{"compound": "intermetallic TiNb6Rh2", "space_group": "C2/m", "method": "r2SCAN", "plasma frequency ωp [eV]": 4.11, "root mean square (RMS) electron velocity on the Fermi surface [×10⁵ m/s]": 4.26, "bulk resistivity × electron mean free path [×10⁻¹⁶ Ω m²]": 13.8, "lowest plasma frequency ωp [eV]": 3.78, "largest intraband plasma frequency [eV]": 4.38, "figure of merit ρλ along the optimal transport axis [×10⁻¹⁶ Ω m²]": 12.1}
{"compound": "intermetallic La2MgAl3", "space_group": "P6_3/mmc", "method": "r2SCAN", "plasma frequency ωp [eV]": 3.00, "root mean square (RMS) electron velocity on the Fermi surface [×10⁵ m/s]": 4.18, "bulk resistivity × electron mean free path [×10⁻¹⁶ Ω m²]": 24.5, "lowest plasma frequency ωp [eV]": 2.89, "largest intraband plasma frequency [eV]": 3.21, "figure of merit ρλ along the optimal transport axis [×10⁻¹⁶ Ω m²]": 20.1}
{"compound": "intermetallic PdAu6Zn2", "space_group": "C2/m", "method": "r2SCAN", "plasma frequency ωp [eV]": 7.13, "root mean square (RMS) electron velocity on the Fermi surface [×10⁵ m/s]": 10.6, "bulk resistivity × electron mean free path [×10⁻¹⁶ Ω m²]": 10.5, "lowest plasma frequency ωp [eV]": 5.67, "largest intraband plasma frequency [eV]": 7.83, "figure of merit ρλ along the optimal transport axis [×10⁻¹⁶ Ω m²]": 8.75}
{"compound": "intermetallic RhCuZnGa", "space_group": "Pmmm", "method": "r2SCAN", "plasma frequency ωp [eV]": 6.12, "root mean square (RMS) electron velocity on the Fermi surface [×10⁵ m/s]": 6.14, "bulk resistivity × electron mean free path [×10⁻¹⁶ Ω m²]": 8.78, "lowest plasma frequency ωp [eV]": 5.66, "largest intraband plasma frequency [eV]": 6.67, "figure of merit ρλ along the optimal transport axis [×10⁻¹⁶ Ω m²]": 8.03}
{"compound": "intermetallic Mg3PdGa", "space_group": "Pm", "method": "r2SCAN", "plasma frequency ωp [eV]": 4.87, "root mean square (RMS) electron velocity on the Fermi surface [×10⁵ m/s]": 7.72, "bulk resistivity × electron mean free path [×10⁻¹⁶ Ω m²]": 17.0, "lowest plasma frequency ωp [eV]": 4.21, "largest intraband plasma frequency [eV]": 5.61, "figure of merit ρλ along the optimal transport axis [×10⁻¹⁶ Ω m²]": 14.0}
{"compound": "GeV4Se4S4", "space_group": "F-43m", "method": "r2SCAN", "plasma frequency ωp [eV]": 1.77, "root mean square (RMS) electron velocity on the Fermi surface [×10⁵ m/s]": 2.61, "bulk resistivity × electron mean free path [×10⁻¹⁶ Ω m²]": 55.0, "degree of spin polarization of the current [%]": -47}
{"compound": "intermetallic CaMg3Pd", "space_group": "Cmmm", "method": "r2SCAN", "plasma frequency ωp [eV]": 5.32, "root mean square (RMS) electron velocity on the Fermi surface [×10⁵ m/s]": 6.87, "bulk resistivity × electron mean free path [×10⁻¹⁶ Ω m²]": 12.9, "lowest plasma frequency ωp [eV]": 4.82, "largest intraband plasma frequency [eV]": 5.59, "figure of merit ρλ along the optimal transport axis [×10⁻¹⁶ Ω m²]": 11.6}
{"compound": "intermetallic Ir2Al5", "space_group": "P6_3/mmc", "method": "r2SCAN", "plasma frequency ωp [eV]": 2.12, "root mean square (RMS) electron velocity on the Fermi surface [×10⁵ m/s]": 5.64, "bulk resistivity × electron mean free path [×10⁻¹⁶ Ω m²]": 63.8, "lowest plasma frequency ωp [eV]": 1.63, "largest intraband plasma frequency [eV]": 2.32, "figure of merit ρλ along the optimal transport axis [×10⁻¹⁶ Ω m²]": 56.5}
{"compound": "VCrAs4", "space_group": "Cm", "method": "r2SCAN", "plasma frequency ωp [eV]": 1.29, "root mean square (RMS) electron velocity on the Fermi surface [×10⁵ m/s]": 2.09, "bulk resistivity × electron mean free path [×10⁻¹⁶ Ω m²]": 70.0, "lowest plasma frequency ωp [eV]": 0.98, "largest intraband plasma frequency [eV]": 1.67, "figure of merit ρλ along the optimal transport axis [×10⁻¹⁶ Ω m²]": 49.9}
{"compound": "intermetallic Ba2Pd7Al12", "space_group": "P-6", "method": "r2SCAN", "plasma frequency ωp [eV]": 3.12, "root mean square (RMS) electron velocity on the Fermi surface [×10⁵ m/s]": 3.80, "bulk resistivity × electron mean free path [×10⁻¹⁶ Ω m²]": 22.1, "lowest plasma frequency ωp [eV]": 1.96, "largest intraband plasma frequency [eV]": 4.63, "figure of merit ρλ along the optimal transport axis [×10⁻¹⁶ Ω m²]": 11.4}
{"compound": "scandium iridium platinum silicide Sc2Ir3PtSi4", "space_group": "P-4m2", "method": "r2SCAN", "plasma frequency ωp [eV]": 3.96, "root mean square (RMS) electron velocity on the Fermi surface [×10⁵ m/s]": 5.47, "bulk resistivity × electron mean free path [×10⁻¹⁶ Ω m²]": 17.4, "lowest plasma frequency ωp [eV]": 2.43, "largest intraband plasma frequency [eV]": 4.53, "figure of merit ρλ along the optimal transport axis [×10⁻¹⁶ Ω m²]": 13.2}
{"compound": "Na2AcPaSe4", "space_group": "P2/m", "method": "r²SCAN+rVV10", "plasma frequency ωp [eV]": 0.74, "root mean square (RMS) electron velocity on the Fermi surface [×10⁵ m/s]": 1.58, "bulk resistivity × electron mean free path [×10⁻¹⁶ Ω m²]": 157, "lowest plasma frequency ωp [eV]": 0.41, "largest intraband plasma frequency [eV]": 0.88, "figure of merit ρλ along the optimal transport axis [×10⁻¹⁶ Ω m²]": 106}
{"compound": "yttrium titanium arsenide YTiAs2", "space_group": "R-3m", "method": "r2SCAN", "plasma frequency ωp [eV]": 2.52, "root mean square (RMS) electron velocity on the Fermi surface [×10⁵ m/s]": 3.71, "bulk resistivity × electron mean free path [×10⁻¹⁶ Ω m²]": 29.8, "lowest plasma frequency ωp [eV]": 2.39, "largest intraband plasma frequency [eV]": 2.58, "figure of merit ρλ along the optimal transport axis [×10⁻¹⁶ Ω m²]": 28.3}
{"compound": "zirconium nickel antimonide Zr3NiSb7", "space_group": "Pnma", "method": "r2SCAN", "plasma frequency ωp [eV]": 1.99, "root mean square (RMS) electron velocity on the Fermi surface [×10⁵ m/s]": 3.48, "bulk resistivity × electron mean free path [×10⁻¹⁶ Ω m²]": 47.9, "lowest plasma frequency ωp [eV]": 0.79, "largest intraband plasma frequency [eV]": 2.72, "figure of merit ρλ along the optimal transport axis [×10⁻¹⁶ Ω m²]": 26.2}
{"compound": "Na3Ba(O2)4", "space_group": "I4/mmm", "method": "r2SCAN", "plasma frequency ωp [eV]": 1.51, "root mean square (RMS) electron velocity on the Fermi surface [×10⁵ m/s]": 1.57, "bulk resistivity × electron mean free path [×10⁻¹⁶ Ω m²]": 36.4, "lowest plasma frequency ωp [eV]": 0.88, "largest intraband plasma frequency [eV]": 1.75, "figure of merit ρλ along the optimal transport axis [×10⁻¹⁶ Ω m²]": 28.4}
{"compound": "lanthanum indium silicide La2In3Si", "space_group": "Pmm2", "method": "r2SCAN", "plasma frequency ωp [eV]": 2.99, "root mean square (RMS) electron velocity on the Fermi surface [×10⁵ m/s]": 4.68, "bulk resistivity × electron mean free path [×10⁻¹⁶ Ω m²]": 27.5, "lowest plasma frequency ωp [eV]": 2.65, "largest intraband plasma frequency [eV]": 3.41, "figure of merit ρλ along the optimal transport axis [×10⁻¹⁶ Ω m²]": 21.6}
{"compound": "Y8PTe3Se3", "space_group": "R-3m", "method": "r²SCAN+rVV10", "plasma frequency ωp [eV]": 2.36, "root mean square (RMS) electron velocity on the Fermi surface [×10⁵ m/s]": 4.21, "bulk resistivity × electron mean free path [×10⁻¹⁶ Ω m²]": 40.5, "lowest plasma frequency ωp [eV]": 1.67, "largest intraband plasma frequency [eV]": 2.63, "figure of merit ρλ along the optimal transport axis [×10⁻¹⁶ Ω m²]": 32.5}
{"compound": "Y2TiAlN", "space_group": "P4/mmm", "method": "r2SCAN", "plasma frequency ωp [eV]": 2.10, "root mean square (RMS) electron velocity on the Fermi surface [×10⁵ m/s]": 3.03, "bulk resistivity × electron mean free path [×10⁻¹⁶ Ω m²]": 35.8, "lowest plasma frequency ωp [eV]": 1.85, "largest intraband plasma frequency [eV]": 2.52, "figure of merit ρλ along the optimal transport axis [×10⁻¹⁶ Ω m²]": 25.3}
{"compound": "intermetallic Hf2IrPd", "space_group": "C2/m", "method": "r2SCAN", "plasma frequency ωp [eV]": 3.44, "root mean square (RMS) electron velocity on the Fermi surface [×10⁵ m/s]": 3.58, "bulk resistivity × electron mean free path [×10⁻¹⁶ Ω m²]": 16.0, "lowest plasma frequency ωp [eV]": 3.16, "largest intraband plasma frequency [eV]": 3.82, "figure of merit ρλ along the optimal transport axis [×10⁻¹⁶ Ω m²]": 13.1}
{"compound": "CrCoGe", "space_group": "P63/mmc", "method": "r2SCAN", "plasma frequency ωp [eV]": 4.39, "root mean square (RMS) electron velocity on the Fermi surface [×10⁵ m/s]": 3.48, "bulk resistivity × electron mean free path [×10⁻¹⁶ Ω m²]": 10.6, "lowest plasma frequency ωp [eV]": 4.09, "largest intraband plasma frequency [eV]": 4.53, "figure of merit ρλ along the optimal transport axis [×10⁻¹⁶ Ω m²]": 10.3}
{"compound": "intermetallic Ca2Au3Bi", "space_group": "P6/mmm", "method": "r2SCAN", "plasma frequency ωp [eV]": 4.53, "root mean square (RMS) electron velocity on the Fermi surface [×10⁵ m/s]": 6.82, "bulk resistivity × electron mean free path [×10⁻¹⁶ Ω m²]": 19.5, "lowest plasma frequency ωp [eV]": 3.94, "largest intraband plasma frequency [eV]": 5.54, "figure of merit ρλ along the optimal transport axis [×10⁻¹⁶ Ω m²]": 15.2}
{"compound": "yttrium palladium germanide YPd6Ge", "space_group": "P4/mmm", "method": "r2SCAN", "plasma frequency ωp [eV]": 3.74, "root mean square (RMS) electron velocity on the Fermi surface [×10⁵ m/s]": 5.46, "bulk resistivity × electron mean free path [×10⁻¹⁶ Ω m²]": 21.8, "lowest plasma frequency ωp [eV]": 3.52, "largest intraband plasma frequency [eV]": 4.15, "figure of merit ρλ along the optimal transport axis [×10⁻¹⁶ Ω m²]": 17.8}
{"compound": "platinum zinc silicide Pt3ZnSi5", "space_group": "C2/c", "method": "r2SCAN", "plasma frequency ωp [eV]": 5.01, "root mean square (RMS) electron velocity on the Fermi surface [×10⁵ m/s]": 8.01, "bulk resistivity × electron mean free path [×10⁻¹⁶ Ω m²]": 17.1, "lowest plasma frequency ωp [eV]": 4.62, "largest intraband plasma frequency [eV]": 5.26, "figure of merit ρλ along the optimal transport axis [×10⁻¹⁶ Ω m²]": 15.3}
{"compound": "calcium nickel platinum arsenide Ca2Ni4PtAs3", "space_group": "P-4m2", "method": "r2SCAN", "plasma frequency ωp [eV]": 3.99, "root mean square (RMS) electron velocity on the Fermi surface [×10⁵ m/s]": 3.77, "bulk resistivity × electron mean free path [×10⁻¹⁶ Ω m²]": 12.0, "lowest plasma frequency ωp [eV]": 2.64, "largest intraband plasma frequency [eV]": 4.52, "figure of merit ρλ along the optimal transport axis [×10⁻¹⁶ Ω m²]": 9.53}
{"compound": "FeIr3", "space_group": "Pmmm", "method": "r2SCAN", "plasma frequency ωp [eV]": 5.22, "root mean square (RMS) electron velocity on the Fermi surface [×10⁵ m/s]": 4.02, "bulk resistivity × electron mean free path [×10⁻¹⁶ Ω m²]": 8.54, "lowest plasma frequency ωp [eV]": 3.49, "largest intraband plasma frequency [eV]": 7.10, "figure of merit ρλ along the optimal transport axis [×10⁻¹⁶ Ω m²]": 5.37}
{"compound": "magnesium palladium phosphide MgPd6P", "space_group": "R-3", "method": "r2SCAN", "plasma frequency ωp [eV]": 4.91, "root mean square (RMS) electron velocity on the Fermi surface [×10⁵ m/s]": 5.59, "bulk resistivity × electron mean free path [×10⁻¹⁶ Ω m²]": 12.2, "lowest plasma frequency ωp [eV]": 4.84, "largest intraband plasma frequency [eV]": 5.04, "figure of merit ρλ along the optimal transport axis [×10⁻¹⁶ Ω m²]": 12.1}
{"compound": "intermetallic Hf2ZrPt9", "space_group": "P4/mmm", "method": "r2SCAN", "plasma frequency ωp [eV]": 2.27, "root mean square (RMS) electron velocity on the Fermi surface [×10⁵ m/s]": 7.85, "bulk resistivity × electron mean free path [×10⁻¹⁶ Ω m²]": 81.1, "lowest plasma frequency ωp [eV]": 2.25, "largest intraband plasma frequency [eV]": 2.28, "figure of merit ρλ along the optimal transport axis [×10⁻¹⁶ Ω m²]": 80.9}
{"compound": "intermetallic LaTiBi3", "space_group": "Pbcm", "method": "r²SCAN+rVV10", "plasma frequency ωp [eV]": 3.61, "root mean square (RMS) electron velocity on the Fermi surface [×10⁵ m/s]": 5.77, "bulk resistivity × electron mean free path [×10⁻¹⁶ Ω m²]": 25.4, "lowest plasma frequency ωp [eV]": 1.04, "largest intraband plasma frequency [eV]": 4.67, "figure of merit ρλ along the optimal transport axis [×10⁻¹⁶ Ω m²]": 16.7}
{"compound": "intermetallic Sc3NbPd12", "space_group": "P4/mmm", "method": "r2SCAN", "plasma frequency ωp [eV]": 3.32, "root mean square (RMS) electron velocity on the Fermi surface [×10⁵ m/s]": 5.11, "bulk resistivity × electron mean free path [×10⁻¹⁶ Ω m²]": 25.0, "lowest plasma frequency ωp [eV]": 2.79, "largest intraband plasma frequency [eV]": 3.56, "figure of merit ρλ along the optimal transport axis [×10⁻¹⁶ Ω m²]": 21.5}
{"compound": "La2RhPd", "space_group": "P21/m", "method": "r2SCAN", "plasma frequency ωp [eV]": 4.20, "root mean square (RMS) electron velocity on the Fermi surface [×10⁵ m/s]": 5.30, "bulk resistivity × electron mean free path [×10⁻¹⁶ Ω m²]": 15.6, "lowest plasma frequency ωp [eV]": 3.71, "largest intraband plasma frequency [eV]": 4.58, "figure of merit ρλ along the optimal transport axis [×10⁻¹⁶ Ω m²]": 13.3}
{"compound": "intermetallic MgBi2", "space_group": "Cmcm", "method": "r²SCAN+rVV10", "plasma frequency ωp [eV]": 5.97, "root mean square (RMS) electron velocity on the Fermi surface [×10⁵ m/s]": 10.1, "bulk resistivity × electron mean free path [×10⁻¹⁶ Ω m²]": 14.6, "lowest plasma frequency ωp [eV]": 3.82, "largest intraband plasma frequency [eV]": 7.15, "figure of merit ρλ along the optimal transport axis [×10⁻¹⁶ Ω m²]": 10.6}
{"compound": "intermetallic La4CoZn", "space_group": "F-43m", "method": "r2SCAN", "plasma frequency ωp [eV]": 1.37, "root mean square (RMS) electron velocity on the Fermi surface [×10⁵ m/s]": 1.54, "bulk resistivity × electron mean free path [×10⁻¹⁶ Ω m²]": 43.5}